When an O atom (bonded to 1 In and 2 Ga; 2.07 Å from the defect) at an O vacancy holding two H (charge +2; as one H on metal and a hydroxyl; the missing O was bonded to 1 Ga and 3 Zn; nearest metals Zn at 1.8 Å, Zn at 1.9 Å, Zn at 2.7 Å, Ga at 3.1 Å and In at 3.4 Å) in amorphous-phase InGaZnO4 is calculated with r2SCAN (remark: not checked against measurements; a learned potential made the glass; without the cell's charged background, about 0.2 eV higher per unit of positive charge; with the core hole its sign may differ), the initial-state O 1s binding-energy shift (relative to its element's mean in the defect-free film) is -0.03 eV and the initial-state O 1s binding-energy shift (relative to the same atom without the defect) is 0.26 eV.
When an O atom (bonded to 1 Ga and 3 Zn; 3.61 Å from the defect) at an O vacancy (charge 0; the missing O was bonded to 1 Ga and 3 Zn; nearest metals Zn at 2.1 Å, Zn at 2.1 Å, Zn at 2.5 Å, Ga at 2.6 Å and Ga at 3.1 Å) in amorphous oxide with a metal composition of In:Ga:Zn = 1:3:6 is calculated with r2SCAN (remark: not checked against measurements; a learned potential made the glass; with the core hole its sign may differ), the initial-state O 1s binding-energy shift (relative to its element's mean in the defect-free film) is -0.02 eV and the initial-state O 1s binding-energy shift (relative to the same atom without the defect) is -0.17 eV.
When an O atom (bonded to 4 Zn; to 1 In and 4 Zn without the defect; 2.95 Å from the defect) at interstitial H (charge -1; as a hydroxyl; nearest metals Zn at 2.3 Å, Zn at 2.4 Å, Zn at 2.4 Å, Zn at 2.5 Å and In at 2.8 Å) in a-In-Zn-O (cation ratio In:Zn = 1:5) is calculated with r2SCAN (remark: not checked against measurements; a learned potential made the glass; it may ionize in a larger cell; metals trap two of the electrons, and in HSE06 such forms are almost never as stable as charge +1; without the cell's charged background, about 0.2 eV higher per unit of positive charge; with the core hole its sign may differ), the initial-state O 1s binding-energy shift (relative to its element's mean in the defect-free film) is -0.05 eV and the initial-state O 1s binding-energy shift (relative to the same atom without the defect) is -0.51 eV.
When an O atom (neighbours Zn at 2.05 Å (which has 4 O), In at 2.18 Å (6 O), In at 2.21 Å (5 O), In at 2.29 Å (5 O); 2.87 Å from the defect) at an O vacancy holding one H (charge +1; as H on metal; the missing O was bonded to 1 In, 1 Ga and 2 Zn; nearest metals Zn at 1.9 Å, Ga at 1.9 Å, In at 2.2 Å, Zn at 2.4 Å and In at 3.4 Å) in amorphous oxide with a metal composition of In:Ga:Zn = 1:1:2 is calculated with r2SCAN (remark: not checked against measurements; a learned potential made the glass; without the cell's charged background, about 0.2 eV higher per unit of positive charge; with the core hole its sign may differ), the initial-state O 1s binding-energy shift (relative to its element's mean in the defect-free film) is -0.14 eV and the initial-state O 1s binding-energy shift (relative to the same atom without the defect) is 0.52 eV.
When an O atom (bonded to 2 In and 2 Zn; 3.81 Å from the defect) at interstitial H (charge -1; as a hydroxyl; nearest metals Ga at 2.3 Å, In at 2.4 Å, Zn at 2.7 Å, In at 2.7 Å and Zn at 2.8 Å) in amorphous oxide with a metal composition of In:Ga:Zn = 2:1:2 is calculated with r2SCAN (remark: not checked against measurements; a learned potential made the glass; it may ionize in a larger cell; metals trap two of the electrons, and in HSE06 such forms are almost never as stable as charge +1; without the cell's charged background, about 0.2 eV higher per unit of positive charge; with the core hole its sign may differ), the initial-state O 1s binding-energy shift (relative to its element's mean in the defect-free film) is -0.05 eV and the initial-state O 1s binding-energy shift (relative to the same atom without the defect) is 0.22 eV.
We ran r2SCAN on an O atom (bonded to 1 Ga and 2 Zn; 1.59 Å from the defect) at interstitial H (charge +1; as a hydroxyl; nearest metals Zn at 2.3 Å, Ga at 2.4 Å, Zn at 2.6 Å, Zn at 2.8 Å and Ga at 3.1 Å) in a-Ga-Zn-O (cation ratio Ga:Zn = 2:1) (remark: not checked against measurements; a learned potential made the glass; without the cell's charged background, about 0.2 eV higher per unit of positive charge; with the core hole its sign may differ) and found that its initial-state O 1s binding-energy shift (relative to its element's mean in the defect-free film) is 0.08 eV and its initial-state O 1s binding-energy shift (relative to the same atom without the defect) is 0.59 eV.
We ran r2SCAN on an O atom (bonded to 2 Ga and 1 Zn; 3.46 Å from the defect) at interstitial H (charge -1; as a hydroxyl; nearest metals Ga at 2.4 Å, Ga at 2.5 Å, Zn at 2.5 Å, Ga at 2.7 Å and Ga at 2.9 Å) in amorphous Ga-Zn oxide (Ga:Zn = 1:1) (remark: not checked against measurements; a learned potential made the glass; metals trap two of the electrons, and in HSE06 such forms are almost never as stable as charge +1; includes a lasting rearrangement of the glass; without the cell's charged background, about 0.2 eV higher per unit of positive charge; with the core hole its sign may differ) and found that its initial-state O 1s binding-energy shift (relative to its element's mean in the defect-free film) is -0.21 eV and its initial-state O 1s binding-energy shift (relative to the same atom without the defect) is -0.07 eV.
We ran r2SCAN on an O atom (bonded to 4 In; 2.92 Å from the defect) at interstitial H (charge -1; as a hydroxyl; nearest metals In at 2.6 Å, In at 2.7 Å, In at 2.7 Å, In at 2.8 Å and In at 2.9 Å) in amorphous oxide with a metal composition of In:Ga:Zn = 10:1:1 (remark: not checked against measurements; a learned potential made the glass; it may ionize in a larger cell; metals trap two of the electrons, and in HSE06 such forms are almost never as stable as charge +1; without the cell's charged background, about 0.2 eV higher per unit of positive charge; with the core hole its sign may differ) and found that its initial-state O 1s binding-energy shift (relative to its element's mean in the defect-free film) is -0.12 eV and its initial-state O 1s binding-energy shift (relative to the same atom without the defect) is -0.20 eV.
When an O atom (neighbours Zn at 2.05 Å (which has 4 O), Zn at 2.07 Å (4 O), In at 2.26 Å (6 O), In at 2.37 Å (6 O); 3.35 Å from the defect) at an O vacancy holding one H (charge -1; as H on metal; the missing O was bonded to 4 In; nearest metals In at 1.9 Å, In at 2.1 Å, In at 2.3 Å, In at 2.6 Å and Zn at 3.1 Å) in amorphous In-Zn oxide (In:Zn = 1:1) is calculated with r2SCAN (remark: not checked against measurements; a learned potential made the glass; it may ionize in a larger cell; metals trap two of the electrons, and in HSE06 such forms are almost never as stable as charge +1; without the cell's charged background, about 0.2 eV higher per unit of positive charge; with the core hole its sign may differ), the initial-state O 1s binding-energy shift (relative to its element's mean in the defect-free film) is -0.53 eV and the initial-state O 1s binding-energy shift (relative to the same atom without the defect) is -0.59 eV.
We ran r2SCAN on an O atom (bonded to 2 In and 1 Zn; 2.56 Å from the defect) at interstitial H (charge -1; as H on metal; nearest metals In at 2.1 Å, In at 2.2 Å, In at 2.2 Å, In at 2.9 Å and Zn at 2.9 Å) in amorphous oxide with a metal composition of In:Ga:Zn = 5:1:6 (remark: not checked against measurements; a learned potential made the glass; usually not the lowest form at this charge; without the cell's charged background, about 0.2 eV higher per unit of positive charge; with the core hole its sign may differ) and found that its initial-state O 1s binding-energy shift (relative to its element's mean in the defect-free film) is -0.23 eV and its initial-state O 1s binding-energy shift (relative to the same atom without the defect) is -0.18 eV.
We ran r2SCAN on an O atom (bonded to 2 In, 1 Ga and 1 Zn; 2.93 Å from the defect) at an O vacancy (charge 0; the missing O was bonded to 1 In, 1 Ga and 1 Zn; nearest metals Ga at 1.6 Å, Zn at 1.8 Å, In at 2.0 Å, Zn at 3.4 Å and Ga at 3.5 Å) in amorphous oxide with a metal composition of In:Ga:Zn = 1:2:1 (remark: not checked against measurements; a learned potential made the glass; with the core hole its sign may differ) and found that its initial-state O 1s binding-energy shift (relative to its element's mean in the defect-free film) is 0.41 eV and its initial-state O 1s binding-energy shift (relative to the same atom without the defect) is 0.11 eV.
We ran r2SCAN on an O atom (bonded to 2 In and 1 Ga; to 3 In without the defect; 2.41 Å from the defect) at an O vacancy holding two H (charge 0; as two H on metals; the missing O was bonded to 4 In; nearest metals In at 2.1 Å, In at 2.2 Å, In at 2.6 Å, In at 2.6 Å and In at 3.5 Å) in a-In-Ga-O (cation ratio In:Ga = 2:1) (remark: not checked against measurements; a learned potential made the glass; with the core hole its sign may differ) and found that its initial-state O 1s binding-energy shift (relative to its element's mean in the defect-free film) is -0.04 eV and its initial-state O 1s binding-energy shift (relative to the same atom without the defect) is 0.22 eV.
We ran r2SCAN on an O atom (bonded to 1 In and 2 Ga; 3.11 Å from the defect) at interstitial H (charge -1; as a hydroxyl; nearest metals Ga at 2.4 Å, Zn at 2.6 Å, In at 2.7 Å, Ga at 2.8 Å and In at 2.9 Å) in amorphous oxide with a metal composition of In:Ga:Zn = 3:2:1 (remark: not checked against measurements; a learned potential made the glass; it may ionize in a larger cell; metals trap two of the electrons, and in HSE06 such forms are almost never as stable as charge +1; without the cell's charged background, about 0.2 eV higher per unit of positive charge; with the core hole its sign may differ) and found that its initial-state O 1s binding-energy shift (relative to its element's mean in the defect-free film) is -0.77 eV and its initial-state O 1s binding-energy shift (relative to the same atom without the defect) is -0.17 eV.
When an O atom (bonded to 2 In and 1 Zn; to 3 In and 1 Zn without the defect; 2.08 Å from the defect) at interstitial H (charge -1; as a hydroxyl; nearest metals Ga at 2.4 Å, In at 2.4 Å, Zn at 2.5 Å, Zn at 2.7 Å and In at 3.1 Å) in amorphous oxide with a metal composition of In:Ga:Zn = 2:2:1 is calculated with r2SCAN (remark: not checked against measurements; a learned potential made the glass; metals trap two of the electrons, and in HSE06 such forms are almost never as stable as charge +1; includes a lasting rearrangement of the glass; without the cell's charged background, about 0.2 eV higher per unit of positive charge; with the core hole its sign may differ), the initial-state O 1s binding-energy shift (relative to its element's mean in the defect-free film) is -0.93 eV and the initial-state O 1s binding-energy shift (relative to the same atom without the defect) is -0.78 eV.
We ran r2SCAN on an O atom (bonded to 1 In, 2 Ga and 1 Zn; 3.52 Å from the defect) at interstitial H (charge +1; as a hydroxyl; nearest metals Zn at 2.5 Å, Ga at 2.5 Å, In at 2.6 Å, Ga at 2.7 Å and In at 2.8 Å) in amorphous In-Ga-Zn oxide (In:Ga:Zn = 2:1:1) (remark: not checked against measurements; a learned potential made the glass; without the cell's charged background, about 0.2 eV higher per unit of positive charge; with the core hole its sign may differ) and found that its initial-state O 1s binding-energy shift (relative to its element's mean in the defect-free film) is 0.10 eV and its initial-state O 1s binding-energy shift (relative to the same atom without the defect) is -0.08 eV.
We ran r2SCAN on an O atom (bonded to 4 Ga; 3.62 Å from the defect) at an O vacancy (charge 0; the missing O was bonded to 3 Ga; nearest metals Ga at 1.6 Å, Ga at 1.7 Å, Ga at 2.4 Å, Ga at 2.8 Å and Ga at 3.2 Å) in amorphous In-Ga-Zn oxide (In:Ga:Zn = 1:4:1) (remark: not checked against measurements; a learned potential made the glass; with the core hole its sign may differ) and found that its initial-state O 1s binding-energy shift (relative to its element's mean in the defect-free film) is -0.31 eV and its initial-state O 1s binding-energy shift (relative to the same atom without the defect) is 0.03 eV.
When an O atom (bonded to 1 In, 1 Ga and 1 Zn; 2.80 Å from the defect) at an O vacancy holding two H (charge +2; as one H on metal and a hydroxyl; the missing O was bonded to 2 In, 1 Ga and 1 Zn; nearest metals Ga at 1.7 Å, In at 2.2 Å, Zn at 2.6 Å, In at 2.7 Å and Ga at 3.7 Å) in amorphous oxide with a metal composition of In:Ga:Zn = 1:3:2 is calculated with r2SCAN (remark: not checked against measurements; a learned potential made the glass; without the cell's charged background, about 0.2 eV higher per unit of positive charge; with the core hole its sign may differ), the initial-state O 1s binding-energy shift (relative to its element's mean in the defect-free film) is 0.40 eV and the initial-state O 1s binding-energy shift (relative to the same atom without the defect) is 0.56 eV.
We ran r2SCAN on an O atom (bonded to 2 In and 2 Zn; 3.11 Å from the defect) at an O vacancy (charge 0; the missing O was bonded to 3 In and 1 Zn; nearest metals In at 1.7 Å, In at 2.1 Å, Zn at 2.4 Å, In at 2.7 Å and Zn at 3.1 Å) in amorphous oxide with a metal composition of In:Ga:Zn = 4:2:3 (remark: not checked against measurements; a learned potential made the glass; it may ionize in a larger cell; with the core hole its sign may differ) and found that its initial-state O 1s binding-energy shift (relative to its element's mean in the defect-free film) is -0.41 eV and its initial-state O 1s binding-energy shift (relative to the same atom without the defect) is 0.12 eV.
When the model's only O atom bonded to two Hf in the amorphous HfO2 in a stack of non-crystalline HfO2 layer over a non-crystalline InGaZnO4 underlayer is calculated with PBEsol on HSE06 geometries (remark: atoms' shifts narrowly missed their lab check; one small model of the interface; the band offset between the layers probably has the wrong sign), the initial-state O 1s binding-energy shift (relative to the mean line inside the amorphous InGaZnO4) is -0.94 eV.
We ran r2SCAN on an O atom (bonded to 1 In, 1 Ga and 1 Zn; 3.05 Å from the defect) at an O vacancy (charge 0; the missing O was bonded to 1 In, 2 Ga and 1 Zn; nearest metals Ga at 1.5 Å, In at 1.9 Å, Zn at 2.0 Å, Ga at 2.4 Å and In at 3.2 Å) in amorphous oxide with a metal composition of In:Ga:Zn = 2:1:3 (remark: not checked against measurements; a learned potential made the glass; with the core hole its sign may differ) and found that its initial-state O 1s binding-energy shift (relative to its element's mean in the defect-free film) is -0.11 eV and its initial-state O 1s binding-energy shift (relative to the same atom without the defect) is -0.30 eV.
When an O atom (bonded to 2 In and 1 Zn; 3.40 Å from the defect) at interstitial H (charge +1; as a hydroxyl; nearest metals Zn at 2.3 Å, Ga at 2.4 Å, Zn at 2.7 Å, In at 2.8 Å and Ga at 2.9 Å) in amorphous oxide with a metal composition of In:Ga:Zn = 3:1:2 is calculated with r2SCAN (remark: not checked against measurements; a learned potential made the glass; without the cell's charged background, about 0.2 eV higher per unit of positive charge; with the core hole its sign may differ), the initial-state O 1s binding-energy shift (relative to its element's mean in the defect-free film) is -0.33 eV and the initial-state O 1s binding-energy shift (relative to the same atom without the defect) is -0.01 eV.
We ran r2SCAN on an O atom (of a hydroxyl; neighbours Ga at 1.92 Å (which has 4 O), Zn at 2.01 Å (4 O); H at 0.985 Å; 0.99 Å from the defect) at interstitial H (charge -1; as a hydroxyl; nearest metals Ga at 2.4 Å, Zn at 2.5 Å, Zn at 2.5 Å, Zn at 2.6 Å and Zn at 3.0 Å) in a-Ga-Zn-O (cation ratio Ga:Zn = 1:5) (remark: not checked against measurements; a learned potential made the glass; it may ionize in a larger cell; metals trap two of the electrons, and in HSE06 such forms are almost never as stable as charge +1; includes a lasting rearrangement of the glass; without the cell's charged background, about 0.2 eV higher per unit of positive charge; with the core hole its sign may differ) and found that its initial-state O 1s binding-energy shift (relative to its element's mean in the defect-free film) is 0.31 eV and its initial-state O 1s binding-energy shift (relative to the same atom without the defect) is -0.14 eV.
When an O atom (bonded to 1 In and 3 Zn; 2.98 Å from the defect) at an O vacancy (charge +2; the missing O was bonded to 2 In and 2 Zn; nearest metals In at 2.2 Å, Zn at 2.3 Å, Zn at 2.4 Å, In at 2.6 Å and Zn at 3.4 Å) in a-In-Zn-O (cation ratio In:Zn = 1:2) is calculated with r2SCAN (remark: not checked against measurements; a learned potential made the glass; includes a lasting rearrangement of the glass; without the cell's charged background, about 0.2 eV higher per unit of positive charge; with the core hole its sign may differ), the initial-state O 1s binding-energy shift (relative to its element's mean in the defect-free film) is 0.82 eV and the initial-state O 1s binding-energy shift (relative to the same atom without the defect) is 0.40 eV.
When an O atom (bonded to 3 Ga; to 4 Ga without the defect; 3.34 Å from the defect) at an O vacancy holding one H (charge +1; as H on metal; the missing O was bonded to 2 Ga and 1 Zn; nearest metals Ga at 1.9 Å, Ga at 2.0 Å, Ga at 3.2 Å, Ga at 3.3 Å and Zn at 3.5 Å) in amorphous Ga-Zn oxide (Ga:Zn = 5:1) is calculated with r2SCAN (remark: not checked against measurements; a learned potential made the glass; without the cell's charged background, about 0.2 eV higher per unit of positive charge; with the core hole its sign may differ), the initial-state O 1s binding-energy shift (relative to its element's mean in the defect-free film) is 0.52 eV and the initial-state O 1s binding-energy shift (relative to the same atom without the defect) is 0.31 eV.
When an O atom (bonded to 1 In, 1 Ga and 2 Zn; 3.64 Å from the defect) at an O vacancy (charge +2; the missing O was bonded to 2 Ga and 1 Zn; nearest metals Zn at 1.6 Å, Ga at 2.4 Å, Ga at 2.7 Å, Zn at 3.5 Å and Ga at 3.5 Å) in amorphous oxide with a metal composition of In:Ga:Zn = 2:3:1 is calculated with r2SCAN (remark: not checked against measurements; a learned potential made the glass; without the cell's charged background, about 0.2 eV higher per unit of positive charge; with the core hole its sign may differ), the initial-state O 1s binding-energy shift (relative to its element's mean in the defect-free film) is -0.38 eV and the initial-state O 1s binding-energy shift (relative to the same atom without the defect) is -0.39 eV.
When an O atom (bonded to 3 Ga; 2.76 Å from the defect) at interstitial H (charge +1; as a hydroxyl; nearest metals Ga at 2.4 Å, Ga at 2.5 Å, Ga at 2.8 Å, Ga at 3.3 Å and Ga at 3.3 Å) in amorphous-phase Ga2O3 is calculated with r2SCAN (remark: not checked against measurements; a learned potential made the glass; includes a lasting rearrangement of the glass; without the cell's charged background, about 0.2 eV higher per unit of positive charge; with the core hole its sign may differ), the initial-state O 1s binding-energy shift (relative to its element's mean in the defect-free film) is -0.34 eV and the initial-state O 1s binding-energy shift (relative to the same atom without the defect) is -0.44 eV.
When an O atom (bonded to 4 In; 2.83 Å from the defect) at an O vacancy holding one H (charge +1; as H on metal; the missing O was bonded to 3 In; nearest metals In at 2.1 Å, In at 2.3 Å, In at 3.1 Å, In at 3.7 Å and In at 3.9 Å) in amorphous-phase In2O3 is calculated with r2SCAN (remark: not checked against measurements; a learned potential made the glass; includes a lasting rearrangement of the glass; without the cell's charged background, about 0.2 eV higher per unit of positive charge; with the core hole its sign may differ), the initial-state O 1s binding-energy shift (relative to its element's mean in the defect-free film) is -0.08 eV and the initial-state O 1s binding-energy shift (relative to the same atom without the defect) is -0.02 eV.
When an O atom (bonded to 2 Ga and 1 Zn; 3.40 Å from the defect) at an O vacancy (charge 0; the missing O was bonded to 1 Ga and 2 Zn; nearest metals Ga at 1.5 Å, Zn at 1.6 Å, Zn at 2.0 Å, Ga at 3.1 Å and Zn at 3.6 Å) in amorphous Ga-Zn oxide (Ga:Zn = 1:2) is calculated with r2SCAN (remark: not checked against measurements; a learned potential made the glass; with the core hole its sign may differ), the initial-state O 1s binding-energy shift (relative to its element's mean in the defect-free film) is 0.20 eV and the initial-state O 1s binding-energy shift (relative to the same atom without the defect) is -0.09 eV.